Computed values

Crystal & Space group & Case & Theory & Remark & Result \\
\hline
GaNi$_{2}$Ti$_{2}$Sb & I-42d & vacancy on the gallium sublattice ($\mathrm{V_{Ga}}$) & r²SCAN with HSE06 band edges & further charges may be stable & (3+/2+) CTL above the VBM 0.20 eV; (3+/2+) CTL below the CBM 0.51 eV; (2+/+) CTL above the VBM 0.30 eV; (2+/+) CTL below the CBM 0.41 eV; (+/0) CTL above the VBM 0.41 eV; (+/0) CTL below the CBM 0.30 eV \\
BaSrCuO$_{3}$ & Immm & randomly substituted solid solution & r²SCAN & - & average Ba–O nearest-neighbor distance 2.72 Å; average Sr–O nearest-neighbor distance 2.63 Å \\